Computed values

[r²SCAN+D3(BJ)] AlSb [P42/mnm], (110) surface, 13.3 Å film: surface energy = 0.8 J/m²